{"formula": "monoclinic SrSnAs₂ (11-1)", "sg": "C2/c, #15", "xc": "r²SCAN+rVV10", "remark": "perhaps lowered by a distortion", "surface formation energy [J/m²]": 0.7}
{"formula": "orthorhombic CsLiBa₂La₄NF₁₅", "sg": "Cmmm, #65", "xc": "G0W0@r²SCAN", "calculated G0W0 band gap [eV]": 5.72}
{"formula": "orthorhombic ordered Mg₀.₉₃₇₅Zn₀.₀₆₂₅S", "sg": "Cmm2, #35", "xc": "r²SCAN, averaged at 300 K, over all directions", "average hole effective mass [m_e]": 2.11}
{"formula": "monoclinic BiBeB₃O₇ (010)", "sg": "Pc, #7", "xc": "r²SCAN", "ionization potential (IP) [eV]": 6.9}
{"formula": "Ti9Zn6Sn2N6", "sg": "P-1", "xc": "r²SCAN", "mass density [g/cm³]": 6.11, "decomposition energy (negative if stable) [meV/atom]": 79, "cohesive energy [eV atom⁻¹]": 4.82, "density of states at the Fermi level [per eV per atom]": 0.49}
{"formula": "rhombohedral Fe₅NiAl₄", "sg": "R3m, #160", "xc": "r²SCAN", "maximum local magnetic moment [Bohr magnetons]": 2.77, "saturation magnetization [T]": 0.00, "absolute spin polarisation at the Fermi level [%]": 0.00}
{"formula": "tetragonal HfPd₂Zn", "sg": "I4/mmm, #139", "xc": "r²SCAN", "magnetization M [Bohr magnetons per atom]": 0.0}
{"formula": "orthorhombic strontium hafnium oxide", "sg": "Pnma, #62", "xc": "r²SCAN, Reuss's bound at 300 K", "Reuss bulk modulus KR at 300 K (r2SCAN) [GPa]": 160.9}
{"formula": "monoclinic Lu₃CuS₅", "sg": "P2/m, #10", "xc": "r²SCAN+rVV10", "V/N [Å³/atom]": 22}
{"formula": "tetragonal Ac₃Cu₄Si₄ (001)", "sg": "I4/mmm, #139", "xc": "r²SCAN", "electron work function [eV]": 2.4}
{"formula": "GaAl3O6", "sg": "R3", "case": "(0001) surface", "xc": "r²SCAN+rVV10", "surface formation energy [J/m²]": 1.8}
{"formula": "orthorhombic Cs₆Cu₃MnTa₂Se₄S₈ (011)", "sg": "Fddd, #70", "xc": "r²SCAN", "surface formation energy [J/m²]": 0.2}